Simulation summary

## PtCs₂P₂ (No. 63)
r²SCAN+rVV10 results
hole mass (along c): 0.26 m_e
hole mass (along a): 12 m_e
hole mass (along b): 25 m_e

## C₂₆H₁₄Cl₂N₂O₄ (No. 2)
r²SCAN+rVV10 results
hole mass (at 4° from the normal to the ac plane): 1.7 m_e
hole mass (at 5° from the normal to the bc plane): 4.8 m_e
hole mass (at 4° from c): 8.6 m_e